Computed values

orthorhombic K₂(NO₂)Br (Pbca) by r²SCAN+rVV10 => K0 19 GPa
tetragonal RbNa₂Th₆Mg₈P₈N₆H (I4/mmm) by DFT (r2SCAN) => K0 63 GPa
orthorhombic Y₂ThNi₂ (Pnnm) by DFT (r2SCAN) => K0 64 GPa
antiperovskite Rb3AuO (Pm-3m) by r²SCAN+rVV10 => K0 20 GPa
monoclinic CaRe₉Ru₅₀ (Pm) by DFT (r2SCAN) => K0 329 GPa
rhombohedral Nb₂MoO₆(SO₄)₂ (R3̄) by r²SCAN+rVV10 => K0 45 GPa
CaO by r²SCAN+rVV10 => K0 120 GPa [experiment: bulk modulus 117 GPa]
AlNb7V7AsO32 (P1) by r²SCAN+U => K0 227 GPa
orthorhombic Mn₄AlB₅ (Cmcm) by DFT (r2SCAN) => K0 156 GPa
Ir by DFT (r2SCAN) => K0 379 GPa [experiment: bulk modulus 355 GPa (fcc, 300 K)]
tetragonal Li₃VO₄ (I4̄2m) by r²SCAN+U => K0 71 GPa
orthorhombic Bi₂TiO₅ (Cmc2₁) by DFT (r2SCAN) => K0 40 GPa
rhombohedral Bi₂In₁₃Se₂₁ (R3̄) by r²SCAN+rVV10 => K0 30 GPa
orthorhombic Mo₂SiS₆ (Cmm2) by r²SCAN+rVV10 => K0 34 GPa
triclinic Y₂₃Ir₂₀ (P1̄) by DFT (r2SCAN) => K0 122 GPa
rhombohedral RbTi₄N₅ (R3̄m) by DFT (r2SCAN) => K0 196 GPa